DFT results

MACE-MPA-0 (machine-learned potential) predicts that Au₃Cu₂In (space group Cmmm) (remark: without LO-TO splitting) has a highest phonon wavenumber at q = 0 (without LO–TO splitting) of 174 cm⁻¹.
hybrid DFT (HSE06) gives Na₆TeSeH₂ (space group Fm-3m) an E_form of -0.7 eV per atom.
r2SCAN+D4 gives K₄InBr₅(001) surface (space group I4/m) (9.8 Å thick film) an E_vac − E_CBM of 1.7 eV.
DFT (r2SCAN) predicts that LaLu₃Te₂SeS (space group Pm) has an average distance d_avg from La to the 6 nearest atoms of 3.066 Å and an average distance d_avg from Lu to the 6 nearest atoms of 2.926 Å.
r2SCAN-L gives a N(O) center in Ba₃InO (space group Pm-3m) (x_N = 12.5%) an electronic density of states near the Fermi level (within about 0.4 eV) of 0.818 states/eV per atom.
DFT (PBEsol) predicts that BaSiTe₃ (space group P-1) has an effective mass of electrons of 0.38 m0.
MACE-MPA-0 (machine-learned potential) gives Np₂NSb (space group R-3m) a c44 of 50.79 GPa, a Poisson's ratio νH in the Hill approximation of 0.365, a vL (polycrystal) of 3.063 km/s, a transverse sound velocity vt of the polycrystalline aggregate of 1.411 km/s and a θD from the mean sound velocity of 173.9 K.
hybrid DFT (HSE06) predicts that an atomically thin sheet of NiRe₂O₈ (space group P-3m1) (N = 2 layers) has a maximum spin magnetic moment on a single atom of 1.751 μB.
SOGGA predicts that RuP₃ (space group P-1) (remark: doubtful: it includes the strain energy of another functional's geometry) has an E_form of -0.6 eV per atom.
r2SCAN+SOC predicts that TaWCN (space group P-6m2) has a theoretical E_gap of 0.0 eV.
MGGAC gives an Oᵢ[0] center in Cr₂TiO₄ (space group Fddd) (28-site supercell) a total spin moment per cell of 0.007 μB and a maximum spin magnetic moment on a single atom of 3.557 μB.
DFT (PBEsol) gives Zr2Ti2As4Te3Se (space group C2) a theoretical E_gap of 0.0 eV.
HSE03 predicts that MgRh₃In₂(10-10) surface (space group P-3m1) (7.7 Å thick film) (remark: doubtful: it includes the strain energy of another functional's geometry) has a surface energy γ of 1.9 J/m².
DFT (r2SCAN) predicts that YbRu₂Ge₂(100) surface (space group I4/mmm) (8.4 Å thick film) has a WF of 4.3 eV.
hybrid DFT (HSE06) predicts that In substituting for Mg in MgAg4Al2 (space group R-3m) (1 in 4) has a substitution energy of 0.8 eV.
HSE12s gives the (110) surface of V2Mo13 (space group P-1) (8.3 Å film) a WF of 3.7 eV.
DFT (r2SCAN) gives Ca₂PdAu(110) surface (space group Fm-3m) (7.5 Å thick film) (remark: doubtful) an electronic density of states near the Fermi level (within about 0.2 eV) of 0.425 states/eV per atom.
MS0 gives a V(Ga)[0] center (9-fold site) in Hf₃Co₂Ga₄ (space group P3) (27-site supercell) an electronic density of states near the Fermi level (within about 0.4 eV) of 0.523 states/eV per atom.
DD-RSH-CAM predicts that a Se(N) center (site 1 of 4) in Sr₂TaN₃ (space group C2/c) (1/12 substitution) has a theoretical width of the largest electronic gap close to EF of 2.181 eV, a theoretical highest occupied to lowest unoccupied eigenvalue gap of 1.117 eV, a total spin moment per cell of 1 μB and a maximum spin magnetic moment on a single atom of 0.270 μB.
PET-OMAD-S (machine-learned potential) predicts that a V(Mg)[0] center (next to 6 La, 6 Mg and 2 Sr) in SrMg₆La₅ (space group C2/m) (24-atom supercell, elemental reference states) has an E_f of 0.7 eV.
DFT (r2SCAN) predicts that a neutral Ta-on-Hf antisite (site 2 of 2) in Hf3Ta2NbC6 (space group P-3m1) (36-atom cell) has an electronic density of states near the Fermi level (within about 0.4 eV) of 0.266 states/eV per atom.
PET-OMAD-S (machine-learned potential) predicts that CaSb(11-20) surface (space group R3m) (4.8 Å thick film) has a surface energy γ of 0.6 J/m².
LAK predicts that In₃P₂As (space group Cc) has a theoretical direct band gap of 1.214 eV.
DFT (r2SCAN) gives C substituting for Ge (site 2 of 3) in Sn2Ge3Si7 (space group Pm) (1 in 6) a theoretical highest occupied to lowest unoccupied eigenvalue gap of 0.188 eV.